1. LaPd6Sn in P4/mmm: r2SCAN colour CIELAB (L*) 79, colour CIELAB (a*) 2, colour CIELAB (b*) 1, colour CIELAB (C*) 2
2. La2RuAg in P2/m: r2SCAN colour CIELAB (L*) 80, colour CIELAB (a*) 1, colour CIELAB (b*) 3, colour CIELAB (C*) 3
3. Sc4Mg3Ni in P4/mmm: r2SCAN colour CIELAB (L*) 77, colour CIELAB (a*) 1, colour CIELAB (b*) 3, colour CIELAB (C*) 4
4. LuFe2B2 in I4/mmm: r2SCAN colour CIELAB (L*) 79, colour CIELAB (a*) -2, colour CIELAB (b*) 4, colour CIELAB (C*) 4
5. RhMnGe in P-62m, no. 189: r2SCAN colour CIELAB (L*) 74, colour CIELAB (a*) 1, colour CIELAB (b*) -3, colour CIELAB (C*) 3
6. Ir$_{3}$Nb in Pm-3m, no. 221: r2SCAN colour CIELAB (L*) 83, colour CIELAB (a*) 1, colour CIELAB (b*) -2, colour CIELAB (C*) 2
7. Sr$_{4}$P in Pm-3m, no. 221: r2SCAN+rVV10 colour CIELAB (L*) 65, colour CIELAB (a*) -6, colour CIELAB (b*) -7, colour CIELAB (C*) 9
8. GaZn$_{2}$Fe in I4/mmm, no. 139: r2SCAN colour CIELAB (L*) 81, colour CIELAB (a*) -2, colour CIELAB (b*) -4, colour CIELAB (C*) 4
9. Au$_{8}$Ag$_{4}$Si in Pmm2, no. 25: r2SCAN colour CIELAB (L*) 92, colour CIELAB (a*) -4, colour CIELAB (b*) 21, colour CIELAB (C*) 21
10. GaPdCoTi in F-43m, no. 216: r2SCAN colour CIELAB (L*) 76, colour CIELAB (a*) -1, colour CIELAB (b*) 2, colour CIELAB (C*) 2
11. PdRh$_{4}$Nb$_{5}$ in P4/mmm, no. 123: r2SCAN colour CIELAB (L*) 84, colour CIELAB (a*) -2, colour CIELAB (b*) 3, colour CIELAB (C*) 4
12. CaLaY2Bi4 in P2/m: r2SCAN+rVV10 colour CIELAB (L*) 64, colour CIELAB (a*) 0.00, colour CIELAB (b*) 2, colour CIELAB (C*) 2
13. InBiSe$_{2}$ in C2/m, no. 12: r2SCAN+rVV10 colour CIELAB (L*) 68, colour CIELAB (a*) 0.00, colour CIELAB (b*) -4, colour CIELAB (C*) 4
14. Ga$_{16}$Ru$_{7}$Zr$_{6}$ in Fm-3m, no. 225: r2SCAN colour CIELAB (L*) 79, colour CIELAB (a*) -2, colour CIELAB (b*) 15, colour CIELAB (C*) 15
15. PtTh in Cmcm, no. 63: r2SCAN colour CIELAB (L*) 76, colour CIELAB (a*) 0.00, colour CIELAB (b*) 13, colour CIELAB (C*) 13
16. GaRuCo$_{2}$C in P4/mmm, no. 123: r2SCAN colour CIELAB (L*) 77, colour CIELAB (a*) 2, colour CIELAB (b*) 6, colour CIELAB (C*) 6
17. IrRu$_{5}$W$_{2}$ in Amm2, no. 38: r2SCAN colour CIELAB (L*) 83, colour CIELAB (a*) 0.00, colour CIELAB (b*) 0.00, colour CIELAB (C*) 1
18. Hf2ZrCu4Si4 in Immm: r2SCAN colour CIELAB (L*) 76, colour CIELAB (a*) -1, colour CIELAB (b*) -3, colour CIELAB (C*) 3
19. NbNiRh2 in P4/mmm: r2SCAN colour CIELAB (L*) 84, colour CIELAB (a*) 0.00, colour CIELAB (b*) 0.00, colour CIELAB (C*) 1
20. Ag$_{4}$Te$_{3}$Se$_{2}$ in C2/m, no. 12: r2SCAN+rVV10 colour CIELAB (L*) 67, colour CIELAB (a*) -1, colour CIELAB (b*) 4, colour CIELAB (C*) 4
21. AuCu$_{5}$Pd$_{2}$ in I4/mmm, no. 139: r2SCAN colour CIELAB (L*) 83, colour CIELAB (a*) 1, colour CIELAB (b*) 5, colour CIELAB (C*) 5
22. brownmillerite-type AlMnCa$_{2}$O$_{5}$: r2SCAN+U colour CIELAB (L*) 41, colour CIELAB (a*) -4, colour CIELAB (b*) 14, colour CIELAB (C*) 14
23. BiBa$_{4}$Te$_{3}$ in Pm-3m, no. 221: r2SCAN+rVV10 colour CIELAB (L*) 52, colour CIELAB (a*) -1, colour CIELAB (b*) -5, colour CIELAB (C*) 5
24. TbNi3Ga2 in P6/mmm: r2SCAN colour CIELAB (L*) 81, colour CIELAB (a*) 2, colour CIELAB (b*) 13, colour CIELAB (C*) 13